Crystal  System  Functional  CQ(³³S) [MHz]  N↑ − N↓ in the atom's Voronoi cell [electrons]
Si  sulfur-carbon pair (S_{Si}–C_{i}), charge +1, spin 1/2, about Cs symmetry, nucleus: S with 1 C at 1.74 Å and 2 Si at 2.26 Å, part of the defect, 1.74 Å from the atom with the most spin  DD-PBE0 on HSE06 geometries  28.8  0.011